{"compound": "MnB₂ (manganese diboride)", "space_group": "P6/mmm", "system": "at 15 GPa", "method": "PBEsol", "lattice constant a [Å]": 2.949, "lattice constant c [Å]": 2.803, "density [g/cm³]": 6.022, "mean distance to the nearest neighbour [Å]": 1.870, "shortest distance from B to its first shell of neighbours [Å]": 1.703, "longest distance from B to its first shell of neighbours [Å]": 1.703, "expt.": "MnB2 (C32, P6/mmm) at ambient pressure: a = 3.008 Å; MnB2 (hexagonal, P6/mmm) at ambient pressure: density = 5.3 g/cm³ (298 K)"}
{"compound": "AlAg₂Co", "space_group": "P3m1", "system": "-0.75% [11-20] uniaxial strain", "method": "PBEsol", "lattice constant a [Å]": 2.804, "lattice constant c [Å]": 8.583, "density [g/cm³]": 8.616, "mean distance to the nearest neighbour [Å]": 2.563, "shortest distance from Al to its first shell of neighbours [Å]": 2.404, "longest distance from Al to its first shell of neighbours [Å]": 2.406}
{"compound": "β-divanadium nitride", "space_group": "P-31m", "system": "-0.5% [11-20] uniaxial strain", "method": "PBEsol", "lattice constant a [Å]": 4.864, "lattice constant c [Å]": 4.517, "density [g/cm³]": 6.258, "mean distance to the nearest neighbour [Å]": 1.974, "shortest distance from N to its first shell of neighbours [Å]": 1.972, "longest distance from N to its first shell of neighbours [Å]": 1.979, "expt.": "unstrained V2N (hexagonal, P-31m): density = 5.99 g/cm³ (theoretical density); unstrained V2N (β, hexagonal, P-31m): a = 4.91, c = 4.55 Å (beta phase, range VN0.37 to VN0.493)"}
{"compound": "SnGe₂SiO₈", "space_group": "C2/m", "method": "LDA", "lattice constant a [Å]": 8.699, "lattice constant b [Å]": 5.823, "lattice constant c [Å]": 4.439, "density [g/cm³]": 6.205, "mean distance to the nearest neighbour [Å]": 1.829, "β of the conventional cell [°]": 90.97}
{"compound": "ordered MnSe₀.₅Te₀.₅", "space_group": "P-6m2", "system": "-2.4% biaxial strain parallel to (0001)", "method": "PBE", "lattice constant a [Å]": 3.827, "lattice constant c [Å]": 6.456, "density [g/cm³]": 6.418, "mean distance to the nearest neighbour [Å]": 2.702, "shortest distance from Te to its first shell of neighbours [Å]": 2.810, "longest distance from Te to its first shell of neighbours [Å]": 2.810}
{"compound": "Pb₂ZrBaSe₇", "space_group": "Imma", "system": "at 4.5 GPa", "method": "PBEsol", "lattice constant a [Å]": 8.290, "lattice constant b [Å]": 9.274, "lattice constant c [Å]": 15.72, "density [g/cm³]": 6.574, "mean distance to the nearest neighbour [Å]": 2.773, "shortest distance from Se to its first shell of neighbours [Å]": 2.684}
{"compound": "As₂P₅I₃", "space_group": "Cm", "system": "at 8 GPa", "method": "PBE+D3(BJ)", "lattice constant a [Å]": 13.11, "lattice constant b [Å]": 3.387, "lattice constant c [Å]": 10.01, "density [g/cm³]": 5.567, "mean distance to the nearest neighbour [Å]": 2.456, "shortest distance from P to its first shell of neighbours [Å]": 2.191}
{"compound": "La2TiCoO6", "space_group": "Fm-3m", "system": "at 4 GPa", "method": "r2SCAN", "lattice constant a [Å]": 7.770, "density [g/cm³]": 6.804, "mean distance to the nearest neighbour [Å]": 2.088, "shortest distance from Co to its first shell of neighbours [Å]": 1.969, "longest distance from Co to its first shell of neighbours [Å]": 1.969, "change in volume [%]": -2.003}
{"compound": "Sn₂CuAg₂Ni₃", "space_group": "Pm", "system": "+1.5% biaxial strain parallel to (010)", "method": "PBEsol", "lattice constant a [Å]": 5.408, "lattice constant b [Å]": 4.230, "lattice constant c [Å]": 5.481, "density [g/cm³]": 9.786, "mean distance to the nearest neighbour [Å]": 2.575, "shortest distance from Cu to its first shell of neighbours [Å]": 2.594}
{"compound": "MnCd₃Rb₄F₁₂", "space_group": "R-3m", "method": "PBE+U", "lattice constant a [Å]": 6.336, "lattice constant c [Å]": 32.21}
{"compound": "Co₅Y₂Si₄", "space_group": "Cmce", "method": "PBE", "lattice constant a [Å]": 9.102, "lattice constant b [Å]": 13.26, "lattice constant c [Å]": 5.285}
{"compound": "Co", "space_group": "Im-3m", "method": "PBEsol", "lattice constant a [Å]": 2.767, "density [g/cm³]": 9.243, "mean distance to the nearest neighbour [Å]": 2.396, "shortest distance from Co to another atom [Å]": 2.396, "expt.": "a = 2.827 Å (bcc); Co (α): density = 8.9 g/cm³ (293 K)"}
{"compound": "Ti₂AlAuO₆", "space_group": "Pmm2", "system": "at 5 GPa", "method": "PBEsol", "lattice constant a [Å]": 3.331, "lattice constant b [Å]": 8.698, "lattice constant c [Å]": 3.844, "density [g/cm³]": 6.199, "mean distance to the nearest neighbour [Å]": 1.858}
{"compound": "In4Se3S", "space_group": "R3m", "method": "PBE+D3(BJ)", "lattice constant a [Å]": 4.000, "lattice constant c [Å]": 49.42, "density [g/cm³]": 5.299, "mean distance to the nearest neighbour [Å]": 2.630}
{"compound": "ZnMgSiGeO₆", "space_group": "R3", "system": "+1% [0001] uniaxial strain", "method": "PBE", "lattice constant a [Å]": 4.905, "lattice constant c [Å]": 14.04, "density [g/cm³]": 4.879, "mean distance to the nearest neighbour [Å]": 1.866, "shortest distance from Ge to its first shell of neighbours [Å]": 1.881, "longest distance from Ge to its first shell of neighbours [Å]": 1.971}
{"compound": "ordered Ge₀.₆₂₅Si₀.₃₇₅", "space_group": "P3m1", "method": "PBEsol", "lattice constant a [Å]": 3.933, "lattice constant c [Å]": 12.91, "density [g/cm³]": 4.295, "mean distance to the nearest neighbour [Å]": 2.400, "shortest distance from Ge to its first shell of neighbours [Å]": 2.389, "longest distance from Ge to its first shell of neighbours [Å]": 2.468}
{"compound": "NbSrO₂Se", "space_group": "P4/mmm", "system": "at 10 GPa", "method": "LDA", "lattice constant a [Å]": 3.973, "lattice constant c [Å]": 4.938, "density [g/cm³]": 6.208, "mean distance to the nearest neighbour [Å]": 2.248, "shortest distance from Nb to its first shell of neighbours [Å]": 1.987, "longest distance from Nb to its first shell of neighbours [Å]": 1.987}
{"compound": "SnGe4STe4", "space_group": "R3m", "method": "rev-vdW-DF2", "lattice constant a [Å]": 4.192, "lattice constant c [Å]": 53.30, "density [g/cm³]": 5.846, "mean distance to the nearest neighbour [Å]": 2.833}
{"compound": "NbSeSBr₂", "system": "two-dimensional (2D) nanosheet", "method": "PBEsol", "lattice constant a [Å]": 6.538, "lattice constant b [Å]": 11.42, "mean distance to the nearest neighbour [Å]": 2.442, "height between the outermost atoms [Å]": 4.342}
{"compound": "Nb₂Pb₄O₉", "space_group": "P-3m1", "method": "PBE", "lattice constant a [Å]": 5.884, "lattice constant c [Å]": 8.210, "density [g/cm³]": 7.815, "mean distance to the nearest neighbour [Å]": 2.133}
{"compound": "GePb₃C₃Sn", "space_group": "Pm", "method": "PBEsol", "lattice constant a [Å]": 6.811, "lattice constant b [Å]": 3.768, "lattice constant c [Å]": 6.844, "density [g/cm³]": 8.509, "mean distance to the nearest neighbour [Å]": 2.305, "β of the conventional cell [°]": 109.4}
{"compound": "LiCsClBr", "space_group": "R3m", "method": "PBE", "lattice constant a [Å]": 4.331, "lattice constant c [Å]": 22.98, "density [g/cm³]": 3.406, "mean distance to the nearest neighbour [Å]": 2.998, "shortest distance from Br to its first shell of neighbours [Å]": 2.862, "longest distance from Br to its first shell of neighbours [Å]": 2.862}
{"compound": "HfZr2NbO8", "space_group": "Pmm2", "system": "+0.8% uniaxial strain along [001]", "method": "PBE", "lattice constant a [Å]": 3.598, "lattice constant b [Å]": 3.598, "lattice constant c [Å]": 10.52, "density [g/cm³]": 7.094, "mean distance to the nearest neighbour [Å]": 2.062, "shortest distance from Hf to its first shell of neighbours [Å]": 2.063}
{"compound": "Cs₂LiLaCl₆ (CLLC)", "space_group": "P4/mmm", "system": "-3% biaxial strain parallel to (001)", "method": "PBE", "lattice constant a [Å]": 7.360, "lattice constant c [Å]": 5.715, "density [g/cm³]": 3.349, "mean distance to the nearest neighbour [Å]": 2.828, "shortest distance from Cs to its first shell of neighbours [Å]": 3.680, "longest distance from Cs to its first shell of neighbours [Å]": 3.866, "expt.": "Cs2LiLaCl6 (elpasolite, Fm-3m): density = 3.3 g/cm³ (single crystal, Ce-doped)"}
{"compound": "Zn₆S₅Te", "space_group": "Cm", "system": "-1% [100] uniaxial strain", "method": "PBE", "lattice constant a [Å]": 20.25, "lattice constant b [Å]": 3.958, "lattice constant c [Å]": 6.812, "density [g/cm³]": 4.372, "mean distance to the nearest neighbour [Å]": 2.373, "shortest distance from Zn to its first shell of neighbours [Å]": 2.325}
{"compound": "W₃V₂TiN₆", "space_group": "Imm2", "system": "+3% [001] uniaxial strain", "method": "r2SCAN", "lattice constant a [Å]": 5.489, "lattice constant b [Å]": 8.445, "lattice constant c [Å]": 5.043, "density [g/cm³]": 11.16, "mean distance to the nearest neighbour [Å]": 2.129, "shortest distance from W to its first shell of neighbours [Å]": 2.122}
{"compound": "MnNbB₄", "space_group": "Pmmm", "system": "+1.5% [010] uniaxial strain", "method": "PBEsol", "lattice constant a [Å]": 3.039, "lattice constant b [Å]": 3.212, "lattice constant c [Å]": 5.191, "density [g/cm³]": 6.261, "mean distance to the nearest neighbour [Å]": 1.924, "shortest distance from Mn to its first shell of neighbours [Å]": 2.332}
{"compound": "B2 MgAu", "space_group": "Pm-3m", "method": "PBEsol", "lattice constant a [Å]": 3.256, "density [g/cm³]": 10.64, "mean distance to the nearest neighbour [Å]": 2.820, "shortest distance from Au to its first shell of neighbours [Å]": 2.820, "longest distance from Au to its first shell of neighbours [Å]": 2.820, "expt.": "a = 3.266 Å (CsCl type (B2))"}
{"compound": "Pt₃LaB", "space_group": "P6/mmm", "system": "+1.6% biaxial strain parallel to (0001)", "method": "r2SCAN", "lattice constant a [Å]": 5.539, "lattice constant c [Å]": 6.628, "density [g/cm³]": 13.86, "mean distance to the nearest neighbour [Å]": 2.431, "shortest distance from Pt to its first shell of neighbours [Å]": 2.232, "longest distance from Pt to its first shell of neighbours [Å]": 2.232}
{"compound": "WNbO₄", "space_group": "Pmn2₁", "system": "+3.6% biaxial strain parallel to (001)", "method": "PBE", "lattice constant a [Å]": 2.900, "lattice constant b [Å]": 10.36, "lattice constant c [Å]": 4.772, "density [g/cm³]": 7.891, "mean distance to the nearest neighbour [Å]": 2.015, "shortest distance from O to its first shell of neighbours [Å]": 1.989}
{"compound": "Cd2CrO4", "space_group": "I4/mmm", "system": "at 10 GPa", "method": "PBE", "lattice constant a [Å]": 3.619, "lattice constant c [Å]": 12.04, "density [g/cm³]": 7.176, "mean distance to the nearest neighbour [Å]": 1.967, "shortest distance from Cr to its first shell of neighbours [Å]": 1.810, "longest distance from Cr to its first shell of neighbours [Å]": 1.981}
{"compound": "ordered HfS₁.₂Se₀.₈", "space_group": "Cm", "system": "-1% biaxial strain parallel to (001)", "method": "PBE+D3(BJ)", "lattice constant a [Å]": 31.21, "lattice constant b [Å]": 3.613, "lattice constant c [Å]": 5.950, "density [g/cm³]": 6.934, "mean distance to the nearest neighbour [Å]": 2.559, "shortest distance from Hf to its first shell of neighbours [Å]": 2.522}